{"formula": "tetragonal La-Lu-Th compound La3Lu4Th4", "sg": "I4/mmm", "xc": "r²SCAN", "mean atomic volume [Å³ per atom]": 32.3}